{"formula": "aqueous-phase H₃PO₄ attack cleaving the Zr–N linkage of the Zr(OH)₃-NHZr(OH)₃ cluster representing an oxidized zirconium nitride surface", "case": "with 3 extra explicit water molecules and 1 M etchant, route where the new group first attaches to the metal", "xc": "r2SCAN-D4/SMD//B3LYP-D4", "remark": "this method missed its lab check; rough, as its top isn't a saddle; the metal has fewer neighbors than in many solids, so may react far more easily than its film; the metal may hold too few waters; ωB97M-V's barriers on metals are below measured ones; forms with a further bridge, which can be much lower, were left out", "Gibbs free energy of activation ΔG‡ at 25 °C for the greatest climb from the reactants or any previously reached minimum [kJ mol⁻¹]": 61.2, "log10 of the Eyring rate constant per bond (s⁻¹) at 25 °C and 1 M etchant": 2.1}
{"formula": "hydrolysis of the Si-Si bond in Si(SiH₃)₂(OH)-SiH₃ (a cluster model of silicon) in aqueous solution", "case": "in pure water, 2 extra waters treated explicitly, associative pathway other than the most favorable one found", "xc": "LC-ωPBE-D3(BJ)/SMD//B3LYP-D4", "remark": "this method missed its lab check", "Gibbs free energy of activation ΔG‡ at 25 °C for the greatest climb from the reactants or any previously reached minimum [kJ mol⁻¹]": 135.7}
{"formula": "aqueous cleavage of the Si-N bond of Si(NH2)2(OH)-NHSiH3 (a cluster model of silicon nitride) by H2O2 (keeping its O-O bond)", "case": "3 additional explicit water molecules, 1 M etchant, associative pathway, not the lowest path found", "xc": "PBE0-D3(BJ)/SMD//B3LYP-D4", "remark": "this method missed its lab check; ωB97M-V's Si-N barriers are far below those from measured etch rates", "Gibbs free energy of activation ΔG‡ at 25 °C for the greatest climb from the reactants or any previously reached minimum [kJ mol⁻¹]": 58.0}
{"formula": "aqueous cleavage of the Si-P bond of SiH2(OH)-PH2 (a cluster model of phosphorus-doped silicon) by HF", "case": "3 additional explicit water molecules, 1 M etchant, associative mechanism", "xc": "r2SCAN-D4/SMD//B3LYP-D4", "remark": "this method missed its lab check", "Gibbs free energy of activation ΔG‡ at 25 °C for the greatest climb from the reactants or any previously reached minimum [kJ mol⁻¹]": 47.0, "log10 of the Eyring rate constant per bond (s⁻¹) at 25 °C and 1 M etchant": 4.6}
{"formula": "oxidation of the Ge–Si bond in the SiGe cluster model Ge(SiH₃)(OH)₂-SiH₃ by H₂O₂ in aqueous solution", "case": "with 4 extra water molecules treated explicitly, 1 mol L⁻¹ etchant, oxidation via a multistep mechanism", "xc": "ωB97M-V/SMD//B3LYP-D4", "remark": "this method missed its lab check; ωB97M-V's barriers for Ge and SiGe are far above those from measured etch rates", "Gibbs free energy of activation ΔG‡ at 25 °C for the greatest climb from the reactants or any previously reached minimum [kJ mol⁻¹]": 92.8, "log10 of the Eyring rate constant per bond (s⁻¹) at 25 °C and 1 M etchant": -3.5, "dilute-limit log k at 25 °C (k = second-order Eyring rate constant per bond in M⁻¹ s⁻¹)": -3.5}
{"formula": "W–O bond-breaking reaction with two HF in aqueous etching of WO₃, modeled by the WO₂(OH)-OWO₂OH cluster", "case": "with 3 extra waters treated explicitly, 1 mol L⁻¹ preassembled etchant, metal first coordinates the incoming group", "xc": "r2SCAN-D4/SMD//B3LYP-D4", "remark": "this method missed its lab check; rough, as its top isn't a saddle; the metal has fewer neighbors than in many solids, so may react far more easily than its film; the metal may hold too few waters; ωB97M-V's barriers on metals are below measured ones; forms with a further bridge, which can be much lower, were left out", "Gibbs free energy of activation ΔG‡ at 25 °C for the greatest climb from the reactants or any previously reached minimum [kJ mol⁻¹]": 47.0, "decadic logarithm of the Eyring–Polanyi rate per bond in s⁻¹ at 25 °C with the pre-formed etchant complex at 1 mol dm⁻³": 4.6}
{"formula": "aqueous-phase oxidation of the silicon–hydrogen bond in Si(OH)₂F-H by peroxyacetic acid", "case": "with 3 extra water molecules treated explicitly, 1 mol L⁻¹ etchant, oxidation via a multistep mechanism", "xc": "ωB97M-V/SMD//B3LYP-D4", "remark": "this method missed its lab check; probably too high, as this functional overestimates saddles with a long O-O bond", "Gibbs free energy of activation ΔG‡ at 25 °C for the greatest climb from the reactants or any previously reached minimum [kJ mol⁻¹]": 94.8, "log10 of the Eyring rate constant per bond (s⁻¹) at 25 °C and 1 M etchant": -3.8, "dilute-limit log k at 25 °C (k = second-order Eyring rate constant per bond in M⁻¹ s⁻¹)": -3.8}
{"formula": "aqueous cleavage of the Si-O bond of Si(CH3)(OCH3)(CH2OC(O)(C(CH3)(=CH2)))-OCH3 by acid hydrolysis with H3O⁺", "case": "3 additional explicit water molecules, 1 M etchant, associative mechanism", "xc": "PBE0-D3(BJ)/SMD//B3LYP-D4", "remark": "this method missed its lab check; probably too high, as the hydronium must stay beside the bond", "Gibbs free energy of activation ΔG‡ at 25 °C for the greatest climb from the reactants or any previously reached minimum [kJ mol⁻¹]": 66.7, "log10 of the Eyring rate constant per bond (s⁻¹) at 25 °C and 1 M etchant": 1.1}
{"formula": "wet-etch step in which aqueous HF₂⁻ breaks the Ge-H bond of SiGe (modeled as the cluster Ge(SiH₃)₂(OH)-H)", "case": "1 M etchant, +3 explicit H2O, direct reaction, no adduct formed", "xc": "PBE0-D3(BJ)/SMD//B3LYP-D4", "remark": "this method missed its lab check; ωB97M-V's barriers for Ge and SiGe are far above those from measured etch rates", "Gibbs free energy of activation ΔG‡ at 25 °C for the greatest climb from the reactants or any previously reached minimum [kJ mol⁻¹]": 108.1, "log10 of the Eyring rate constant per bond (s⁻¹) at 25 °C and 1 M etchant": -6.1}
{"formula": "aqueous cleavage of the Si-H bond of Si(SiH3)(PH2)(OH)-H (a cluster model of silicon with phosphorus) by water", "case": "3 additional explicit water molecules, pure water, associative mechanism", "xc": "r2SCAN-D4/SMD//B3LYP-D4", "remark": "this method missed its lab check", "Gibbs free energy of activation ΔG‡ at 25 °C for the greatest climb from the reactants or any previously reached minimum [kJ mol⁻¹]": 76.4, "log₁₀(k_TST/s⁻¹) per bond (pure H₂O, 25 °C)": -0.6}
{"formula": "aqueous cleavage of the As-O bond of As(OH)2-OAs(OH)2 (a cluster model of the native oxide of a III-V compound of As) by OH⁻", "case": "3 additional explicit water molecules, 1 M etchant, associative mechanism", "xc": "ωB97M-V/C-PCM//B3LYP-D4", "remark": "this method missed its lab check", "Gibbs free energy of activation ΔG‡ at 25 °C for the greatest climb from the reactants or any previously reached minimum [kJ mol⁻¹]": 69.0, "log10 of the Eyring rate constant per bond (s⁻¹) at 25 °C and 1 M etchant": 0.7}
{"formula": "aqueous cleavage of the Si-Si bond of SiH2(OH)-SiH2PH2 (a cluster model of phosphorus-doped silicon) by water", "case": "in pure water, 3 extra waters treated explicitly, associative pathway other than the most favorable one found", "xc": "r2SCAN-D4/SMD//B3LYP-D4", "remark": "this method missed its lab check", "Gibbs free energy of activation ΔG‡ at 25 °C for the greatest climb from the reactants or any previously reached minimum [kJ mol⁻¹]": 97.4}
{"formula": "the aqueous cleavage of the Si-F bond of Si(SiH3)3-F (a cluster model of silicon after a halogen's etch) by water (helped by HF)", "case": "3 further explicit waters, etchant at 1 mol/L, an alternative to the lowest path found, direct path with no adduct", "xc": "PBE0-D3(BJ)/SMD//B3LYP-D4", "remark": "this method missed its lab check", "Gibbs free energy of activation ΔG‡ at 25 °C for the greatest climb from the reactants or any previously reached minimum [kJ mol⁻¹]": 78.5}
{"formula": "the aqueous oxidation of the Si-Ge bond of SiH(GeH3)(OH)-GeH3 (a cluster model of SiGe) by HO2⁻", "case": "3 further explicit waters, etchant at 1 mol/L, multistep oxidation", "xc": "PBE0-D3(BJ)/SMD//B3LYP-D4", "remark": "this method missed its lab check; ωB97M-V's barriers for Ge and SiGe are far above those from measured etch rates", "Gibbs free energy of activation ΔG‡ at 25 °C for the greatest climb from the reactants or any previously reached minimum [kJ mol⁻¹]": 42.3, "log10 of the Eyring rate constant per bond (s⁻¹) at 25 °C and 1 M etchant": 5.4}
{"formula": "aqueous cleavage of the In-O bond of [In(OH)3-OSi(OH)3]⁻ (a cluster model of a silicate of In) by HF with H3O⁺", "case": "with 3 extra waters treated explicitly, 1 mol L⁻¹ preassembled etchant, metal first coordinates the incoming group", "xc": "r2SCAN-D4/SMD//B3LYP-D4", "remark": "this method missed its lab check; the metal has fewer neighbors than in many solids, so may react far more easily than its film; the metal may hold too few waters; ωB97M-V's barriers on metals are below measured ones; forms with a further bridge, which can be much lower, were left out", "Gibbs free energy of activation ΔG‡ at 25 °C for the greatest climb from the reactants or any previously reached minimum [kJ mol⁻¹]": 34.0, "decadic logarithm of the Eyring–Polanyi rate per bond in s⁻¹ at 25 °C with the pre-formed etchant complex at 1 mol dm⁻³": 6.8}
{"formula": "the aqueous cleavage of the Si-O bond of SiF2-O in the ring SiF2O(SiH2O)4 (a cluster model of SiO2) by OH⁻", "case": "3 further explicit waters, etchant at 1 mol/L, associative path", "xc": "ωB97M-V/C-PCM//B3LYP-D4", "remark": "this method missed its lab check", "Gibbs free energy of activation ΔG‡ at 25 °C for the greatest climb from the reactants or any previously reached minimum [kJ mol⁻¹]": 59.1, "log10 of the Eyring rate constant per bond (s⁻¹) at 25 °C and 1 M etchant": 2.4}